Computed values

compound  case  method  remark  thermodynamic charge transition level ε(-1/-2) referenced to the Si0.5Ge0.5 valence band maximum [eV]
Si vacancy near the SiO2/Si0.5Ge0.5(001) interface (Si0.5Ge0.5 strained to Si)  0.6 Å into the amorphous SiO2 from interface 1, at a site bonded to 1 Ge + 2 O + 1 Si  r²SCAN  one site in one model; its rebonding leaves an atom further out short of a bond; not converged with the cell's size; the same calculation in HSE06 missed its lab check  0.40